tetragonal CoNiNa2As2 (P-4m2, #115)
functional: PET-OMat-S (machine-learned potential)
remark: without LO-TO splitting
highest zone-center phonon: 239 cm-1

orthorhombic SnK2Te3 (Cmce, #64), biaxial ε∥ = -1.5%, (010) plane
functional: DFT (PBE)
longest distance from Sn to its first shell of neighbours: 2.863 Å
strain normal to the (010) plane: 0.902 %

WMo3Te8 (Pmm2)
functional: rev-vdW-DF2
volume: 25.4 Å³/atom

tetragonal ordered Ba0.5Ca0.5HfO3 (P4/mmm, #123)
functional: DFT (PBE)
lowest optical phonon at the zone centre (negative if imaginary): -138.6 cm⁻¹

rhombohedral chromic chloride
functional: r²SCAN+rVV10
remark: without LO-TO splitting
highest zone-center phonon: 376 cm-1

ordered GaTe0.5Se0.5, 2D sheet, in-plane uniaxial ε = +1%, ⊥ shortest lattice translation
functional: SevenNet-l3i5+D3(BJ) (machine-learned potential)
energy relative to the unstrained cell: 0.382 meV/atom
uniaxial stress, positive in tension: 0.370 N/m

wurtzite aluminum monophosphide (P63mc, #186), biaxial ε∥ = +2%, (0001) plane
functional: revPBE+D3(BJ)
static dielectric constant: 10.3
observed: unstrained AlP (F-43m): static permittivity = 9.8 (300 K)

TaNb4VN6 (P-6), -1% uniaxial strain along [1-100]
functional: DFT (r2SCAN)
lattice constant a: 5.145 Å
lattice constant c: 5.739 Å
density: 8.620 g/cm³
mean distance to the nearest neighbour: 2.067 Å
shortest distance from Nb to its first shell of neighbours: 2.029 Å
longest distance from Nb to its first shell of neighbours: 2.149 Å

D03 GaFe3 (Fm-3m, #225), ferromagnetic
functional: vdW-DF-cx
density of states within about 0.4 eV of the Fermi level: 0.941 states/eV per atom
spin polarisation near the Fermi level: -28.46 %
largest spin moment on one atom: 2.348 μB
observed: GaFe3 (Fm-3m): ordered moment = 1.5 μB (for Fe, 298 K, site A)

orthorhombic Ga2MnHf (Cmmm, #65)
functional: DFT (PBEsol)
density: 10.03 g/cm³
mean distance to the nearest neighbour: 2.666 Å
lattice constant a: 5.520 Å
lattice constant b: 11.14 Å
lattice constant c: 4.016 Å
mean distance from the Hf site to its 12 nearest neighbours: 2.829 Å

NaAu3S2 (Fd-3m)
functional: DFT (PBE)
remark: doubtful: it includes the strain energy of another functional's geometry
formation energy: -0.19 eV/atom

WS2, sheet, +1% biaxial strain in its plane
functional: GLLB-SC
electron effective mass: 0.29 m_e